{"formula": "Fe5Co6Ga", "sg": "Immm, no. 71", "xc": "r²SCAN", "shear elastic modulus [GPa]": 117, "elastic modulus (E) [GPa]": 295}
{"formula": "Ni3In7", "sg": "Im-3m, no. 229", "xc": "r²SCAN", "shear elastic modulus [GPa]": 48, "elastic modulus (E) [GPa]": 121}
{"formula": "WMo2O6", "sg": "P4_2/mnm, no. 136", "xc": "r2SCAN+U", "shear elastic modulus [GPa]": 79, "elastic modulus (E) [GPa]": 210}
{"formula": "GdCo3Si2", "sg": "Imma, no. 74", "xc": "r²SCAN", "shear elastic modulus [GPa]": 115, "elastic modulus (E) [GPa]": 284}
{"formula": "MgB2C2", "sg": "Pnnm, no. 58", "xc": "r²SCAN", "shear elastic modulus [GPa]": 127, "elastic modulus (E) [GPa]": 296}
{"formula": "ZnSc2O4", "sg": "Fd-3m", "xc": "r2SCAN+rVV10", "shear elastic modulus [GPa]": 80, "elastic modulus (E) [GPa]": 207}
{"formula": "ZrSnSe4", "sg": "Imm2, no. 44", "xc": "r²SCAN", "shear elastic modulus [GPa]": 13, "elastic modulus (E) [GPa]": 31}
{"formula": "VB2O4", "sg": "P21/c", "xc": "r2SCAN+U", "shear elastic modulus [GPa]": 120, "elastic modulus (E) [GPa]": 297}
{"formula": "MnVO4", "sg": "Cmcm", "xc": "r²SCAN", "shear elastic modulus [GPa]": 40, "elastic modulus (E) [GPa]": 107}
{"formula": "HfNb2O7", "sg": "Pa-3", "xc": "r²SCAN", "shear elastic modulus [GPa]": 27, "elastic modulus (E) [GPa]": 70}
{"formula": "Ca5Ga2As6", "sg": "Pbam, no. 55", "xc": "r²SCAN", "shear elastic modulus [GPa]": 37, "elastic modulus (E) [GPa]": 91}
{"formula": "Zr5O2N", "sg": "C2/c, no. 15", "xc": "r²SCAN", "shear elastic modulus [GPa]": 110, "elastic modulus (E) [GPa]": 275}